crystal, symmetry, method, remark, result
ordered Mg₀.₅Zn₀.₅TiO₃, R-3, r²SCAN, the crystal is unstable, energy released on reacting with solid Si 2.54 eV per Si atom
trirutile magnesium tantalate, -, r²SCAN, -, energy released on reacting with solid Si 0.78 eV per Si atom; first-stage gravimetric Si uptake capacity 21.6 %